First-principles data

Crystal & Symmetry & Case & Functional & Remark & Isotropic ¹¹⁵In hyperfine coupling a [MHz] & Axial ¹¹⁵In hyperfine coupling b (A∥ = a + 2b) [MHz] \\
\hline
bixbyite indium(III) oxide & - & Se on the O site, charge +1, spin 1/2, about C1 symmetry, nucleus: In with 5 O at 2.09 to 2.24 Å and 1 Se at 2.90 Å, 2.9 Å from the atom with the most spin & DFT-HSE06 & this charge is never the stable one; the isotropic part lacks core polarization & 42.0 & 12.7 \\
cubic indium(III) phosphide & F$\bar{4}$3m, no. 216 & O–Si defect pair (O$_{P}$–Si$_{In}$), charge +1, spin 1/2, about Cs symmetry, nucleus: In with 4 P at 2.55 to 2.59 Å, 4.19 Å from the atom with the most spin, mean of 2 alike & DFT-HSE06 & this charge is never the stable one; the isotropic part lacks core polarization & 61.6 & 2.65 \\